crystal  system  method  remark  log_10 K (25 °C)
ligand-exchange equilibrium [Ge(HO2)(OH)4]⁻ + H2O2 ⇌ [Ge(HO2)2(OH)3]⁻ + H2O in water  ligand, in any protonation state: peroxide  PBE0-D3(BJ)/SMD//B3LYP-D4 with no outer waters  not checked against measurements, and ωB97M-V/SMD's mean absolute error on binding constants is 8.1 log units  -0.2